With PBEsol, we obtain for NiAgCu2 (P4/mmm) a ΔEf of 0.14 eV per atom.
With PBEsol, we obtain for delafossite CuGaO2 (R-3m) ((0001) plane strained biaxially by +2.4%, remaining dimensions unchanged) a strain-induced change in total energy of 11.58 meV atom⁻¹ and a half-trace of the in-plane stress tensor (compression negative) of 7.085 GPa.